We ran HSE06+D3(BJ) on a neutral vacant Se site (site 1 of 8) in trigonal Pt$_{2}$SnTiSe$_{8}$ in P3m1 (36 atoms per supercell, pure elements as reference) (remark: doubtful: it includes the strain energy of another functional's geometry) and found that its formation enthalpy is 2.83 eV. We ran HSE06+D3(BJ) on a neutral vacant I site (site 1 of 3) in monoclinic Sc$_{2}$I$_{3}$ in C2/m (Sc-rich environment, 30 atoms per supercell) (remark: doubtful: it includes the strain energy of another functional's geometry) and found that its formation enthalpy is 1.35 eV. We ran r2SCAN+rVV10 on a neutral As vacancy (site 4 of 4) in As2OS2 in P1 (30-atom cell, from the pure elements) and found that its formation enthalpy is 1.62 eV. When a neutral vacant vanadium site in cubic Ir$_{7}$V in Fm$\bar{3}$m (Ir-rich environment, 32 atoms per supercell) is calculated with LDA (remark: doubtful: it includes the strain energy of another functional's geometry), the formation enthalpy is 2.23 eV. We ran BEEF-vdW on a neutral Fe vacancy in FePtNi2 in P4/mmm (32-atom cell, from the pure elements) (remark: doubtful: it includes the strain energy of another functional's geometry) and found that its formation enthalpy is 1.22 eV. When a neutral vacant Li site in hexagonal lithium potassium sulfate in P6$_{3}$ (42 atoms per supercell, pure elements as reference) is calculated with LDA (remark: doubtful: it includes the strain energy of another functional's geometry), the formation enthalpy is 5.65 eV. We ran HSE06 on neutral antisite Sn on the S sublattice (site 3 of 3) in orthorhombic SnPb$_{4}$S$_{3}$Se$_{2}$ in Imm2 (30 atoms per supercell, pure elements as reference) (remark: doubtful: it includes the strain energy of another functional's geometry) and found that its formation enthalpy is 3.13 eV. We ran PET-OMat-S (machine-learned potential) on a neutral vacant P site (5-fold site) in tetragonal CuNi$_{4}$Y$_{2}$P$_{3}$ in P$\bar{4}$m2 (40 atoms per supercell, pure elements as reference) and found that its formation enthalpy is 2.48 eV. We ran HSE06 on a neutral Ru-on-Ir antisite (site 2 of 2) in Sc4RuIr3 in I4/mmm (32-atom cell, from the pure elements) (remark: doubtful: it includes the strain energy of another functional's geometry) and found that its formation enthalpy is 0.98 eV. We ran PBEsol on a neutral vacant N site (next to 2 Mo and 4 Nb) in orthorhombic MoNbN$_{2}$ in Pmma (32 atoms per supercell, pure elements as reference) and found that its formation enthalpy is 2.92 eV. We ran PBEsol+D3 on a neutral vacant Ag site in cubic AgLuCs$_{2}$Cl$_{6}$ in Fm$\bar{3}$m (40 atoms per supercell, pure elements as reference) (remark: doubtful: it includes the strain energy of another functional's geometry) and found that its formation enthalpy is 1.17 eV. We ran MACE-MPA-0 (machine-learned potential) on neutral N in an interstitial position in tetragonal Sn$_{2}$Ti$_{2}$Sc$_{2}$O in I4/mmm (35 atoms per supercell, pure elements as reference) and found that its formation enthalpy is -1.58 eV.